Computed values

Q: What does HSE06 ΔSCF on r2SCAN geometries give for Pd on Hf's site in monoclinic HfO2 in P21/c (charge 0, atom: Pd with 6 O at 1.96 to 2.16 Å, part of the defect) (remark: such values missed their lab check, which had only other elements)?
A: The Pd 3d BE shift referenced to the palladium-on-hafnium defect with charge -2 is 3.50 eV.